polar orthorhombic (Pca21) HfO2 with Gd on 12.5% of the cation sites and compensating vacancies on 3.12% of the O sites, +2% biaxial strain relative to the polar phase's (001) plane, lowest-energy orientation for this phase, one Hf28Gd4O62 SQS cell | HSE06 on r2SCAN+rVV10 geometries (remark: not checked against measurements; 4f levels left out) | highest filled level relative to the polar Pca21 film's (aligned at the anions) -0.01 eV | lowest empty level relative to the polar Pca21 film's (aligned at the anions) 0.02 eV
HfO2:Ce (12.5 cat%) in the monoclinic P21/c phase, 0% biaxial strain relative to the polar phase's (001) plane, lowest-energy orientation for this phase, one Hf28Ce4O64 SQS cell | HSE06 on r2SCAN+rVV10 geometries (remark: not checked against measurements) | highest filled level relative to the polar Pca21 film's (aligned at the anions) -0.08 eV | lowest empty level relative to the polar Pca21 film's (aligned at the anions) 0.08 eV
polar orthorhombic (Pca21) Hf0.5Zr0.5O2 with Y on 12.5% of the cation sites and compensating vacancies on 3.12% of the O sites, +2% biaxial strain relative to the polar phase's (111) plane, lowest-energy orientation for this phase, one Hf14Zr14Y4O62 SQS cell | HSE06 on r2SCAN+rVV10 geometries (remark: not checked against measurements; the polar phase is strongly distorted; the best-oriented polar phase is strongly distorted) | highest filled level relative to the polar Pca21 film's (aligned at the anions) 0.00 eV | lowest empty level relative to the polar Pca21 film's (aligned at the anions) 0.00 eV
Ba-doped monoclinic HfO2 (P21/c) with Ba on 6.25% of cation sites and charge-compensating vacancies on 3.12% of O sites, +2% biaxial strain relative to the polar phase's (001) plane, lowest-energy orientation for this phase, one Hf30Ba2O62 SQS cell | HSE06 on r2SCAN+rVV10 geometries (remark: not checked against measurements; the monoclinic phase is strongly distorted) | highest filled level relative to the polar Pca21 film's (aligned at the anions) -0.04 eV | lowest empty level relative to the polar Pca21 film's (aligned at the anions) -0.17 eV
Ce-doped polar orthorhombic ZrO2 (Pca2₁) with Ce on 6.25% of cation sites, +1% biaxial strain relative to the polar phase's (111) plane, lowest-energy orientation for this phase, one Zr30Ce2O64 SQS cell | HSE06 on r2SCAN+rVV10 geometries (remark: not checked against measurements) | highest filled level relative to the polar Pca21 film's (aligned at the anions) 0.00 eV | lowest empty level relative to the polar Pca21 film's (aligned at the anions) 0.00 eV
tetragonal (P42/nmc) ZrO2 with Y on 12.5% of the cation sites and compensating vacancies on 3.12% of the O sites, clamped to the polar phase's (001) plane at -2% biaxial strain, in its own lowest orientation, one quasi-random Zr28Y4O62 cell | HSE06 on r2SCAN+rVV10 geometries (remark: not checked against measurements; a more distorted form of the stress-free polar phase is lower) | highest filled level relative to the polar Pca21 film's (aligned at the anions) -0.09 eV | lowest empty level relative to the polar Pca21 film's (aligned at the anions) 0.41 eV
polar orthorhombic (Pca21) HfO2 with La on 6.25% of the cation sites and compensating vacancies on 1.56% of the O sites, -2% biaxial strain relative to the polar phase's (001) plane, lowest-energy orientation for this phase, one Hf30La2O63 SQS cell | HSE06 on r2SCAN+rVV10 geometries (remark: not checked against measurements) | highest filled level relative to the polar Pca21 film's (aligned at the anions) -0.07 eV | lowest empty level relative to the polar Pca21 film's (aligned at the anions) -0.07 eV
nitrogen-doped polar orthorhombic Hf0.5Zr0.5O2 (space group Pca2_1), N on 3.12% of anion sites, compensating V_O on 1.56% of O sites, +2% biaxial strain relative to the polar phase's (111) plane, lowest-energy orientation for this phase, one Hf16Zr16O61N2 SQS cell | HSE06 on r2SCAN+rVV10 geometries (remark: not checked against measurements) | highest filled level relative to the polar Pca21 film's (aligned at the anions) 0.00 eV | lowest empty level relative to the polar Pca21 film's (aligned at the anions) 0.00 eV
La-Ta co-doped Pbcn HfO2 (6.25 cat.% La, 6.25 cat.% Ta), -2% biaxial strain relative to the polar phase's (001) plane, lowest-energy orientation for this phase, one Hf28La2Ta2O64 SQS cell | HSE06 on r2SCAN+rVV10 geometries (remark: not checked against measurements) | highest filled level relative to the polar Pca21 film's (aligned at the anions) -0.33 eV | lowest empty level relative to the polar Pca21 film's (aligned at the anions) 0.15 eV
Ti-substituted Pbca HfO2 (antipolar orthorhombic), Ti/(all cations) = 6.25%, +2% biaxial strain relative to the polar phase's (001) plane, lowest-energy orientation for this phase, one Hf30Ti2O64 SQS cell | HSE06 on r2SCAN+rVV10 geometries (remark: not checked against measurements) | highest filled level relative to the polar Pca21 film's (aligned at the anions) -0.08 eV | lowest empty level relative to the polar Pca21 film's (aligned at the anions) -0.17 eV
polar orthorhombic (Pca21) ZrO2 with Ga on 12.5% of the cation sites and compensating vacancies on 3.12% of the O sites, clamped to the polar phase's (111) plane at +2% biaxial strain, in its own lowest orientation, one quasi-random Zr28Ga4O62 cell | HSE06 on r2SCAN+rVV10 geometries (remark: not checked against measurements; the polar phase is strongly distorted; the best-oriented polar phase is strongly distorted) | highest filled level relative to the polar Pca21 film's (aligned at the anions) 0.01 eV | lowest empty level relative to the polar Pca21 film's (aligned at the anions) 0.01 eV
non-polar orthorhombic (Pbcn) HfO2 with Sc on 6.25% of the cation sites and compensating vacancies on 1.56% of the O sites, clamped to the polar phase's (001) plane at -2% biaxial strain, in its own lowest orientation, one quasi-random Hf30Sc2O63 cell | HSE06 on r2SCAN+rVV10 geometries (remark: not checked against measurements) | highest filled level relative to the polar Pca21 film's (aligned at the anions) -0.45 eV | lowest empty level relative to the polar Pca21 film's (aligned at the anions) -0.07 eV
Er-doped monoclinic HfO2 (P21/c) with Er on 6.25% of cation sites and charge-compensating vacancies on 1.56% of O sites, 0% biaxial strain relative to the polar phase's (111) plane, lowest-energy orientation for this phase, one Hf30Er2O63 SQS cell | HSE06 on r2SCAN+rVV10 geometries (remark: not checked against measurements; the monoclinic phase is strongly distorted; 4f levels left out) | highest filled level relative to the polar Pca21 film's (aligned at the anions) -0.07 eV | lowest empty level relative to the polar Pca21 film's (aligned at the anions) 0.51 eV
ZrO2 in the tetragonal P42/nmc structure with Er replacing 6.25% of the cations, charge-balanced by vacancies on 1.56% of the O sites, +2% biaxial strain relative to the polar phase's (001) plane, lowest-energy orientation for this phase, one Zr30Er2O63 SQS cell | HSE06 on r2SCAN+rVV10 geometries (remark: not checked against measurements; the tetragonal cell is distorted, and is tetragonal only on average; 4f levels left out) | highest filled level relative to the polar Pca21 film's (aligned at the anions) -0.07 eV | lowest empty level relative to the polar Pca21 film's (aligned at the anions) 0.70 eV
polar orthorhombic (Pca21) ZrO2 with In on 6.25% of the cation sites and compensating vacancies on 1.56% of the O sites, -2% biaxial strain relative to the polar phase's (111) plane, lowest-energy orientation for this phase, one Zr30In2O63 SQS cell | HSE06 on r2SCAN+rVV10 geometries (remark: not checked against measurements) | highest filled level relative to the polar Pca21 film's (aligned at the anions) 0.00 eV | lowest empty level relative to the polar Pca21 film's (aligned at the anions) -0.01 eV
strontium-doped Hf0.5Zr0.5O2, antipolar orthorhombic phase (Pbca), 6.25% of cation sites doped, 3.12% of oxygen sites vacant as compensation, +2% biaxial strain relative to the polar phase's (111) plane, lowest-energy orientation for this phase, one Hf15Zr15Sr2O62 SQS cell | HSE06 on r2SCAN+rVV10 geometries (remark: not checked against measurements) | highest filled level relative to the polar Pca21 film's (aligned at the anions) -0.09 eV | lowest empty level relative to the polar Pca21 film's (aligned at the anions) 0.25 eV